Calculated properties

Crystal, Symmetry, System, Theory, Result
RbCsPdC2, P3m1, -, TPSS, calculated E_g^dir 1.782 eV
CaCd2Zn2Te5, R3m, -0.75% uniaxial strain along [0001], DFT-r2SCAN, calculated E_g^dir 1.191 eV
CdB2GeO6, R-3, -, revPBE0, calculated E_g^dir 6.434 eV; isotropic shear modulus μ (Hill approximation) 71.01 GPa; E_VRH 184.6 GPa; c11 352.3 GPa; c12 120.8 GPa; c13 88.35 GPa
CdPb2S3, Immm, +0.8% biaxial strain in the (001) plane, evGW0@r2SCAN, calculated E_g^dir 1.817 eV